Calculated properties

decomposition of adsorbed Ta(NH2)Cl3 to adsorbed Ta(NH)Cl3 and adsorbed H on the nitrogen-terminated (10-11) face of ε-TaN | harmonic transition-state theory on optB88-vdW//rev-vdW-DF2 (remark: the same calculation in rev-vdW-DF2 missed its lab check on barriers; the saddle is mainly another motion than the bond's breaking; further bonds break past the saddle) | decadic logarithm of the forward rate coefficient in s⁻¹ at 200 °C: 3.7 | decadic logarithm of the forward rate coefficient in s⁻¹ at 300 °C: 5.2 | decadic logarithm of the forward rate coefficient in s⁻¹ at 400 °C: 6.4 | base-10 logarithm of the per-site reverse rate constant in s⁻¹ at 300 °C and unit coverages: -5.0